DFT results

At the RPBE level, an O vacancy near the interface of SiO2 on Si(001) (model 2) (1.4 Å into the amorphous SiO2 from interface 1, total charge 0, reaction: Si-Si + H2O → Si-OH + H-Si) (remark: one path at one site in one model; the reactants have a lower arrangement; not checked against measurements) shows a barrier for the forward reaction of 1.29 eV and a reaction energy (negative = exothermic) of -0.81 eV.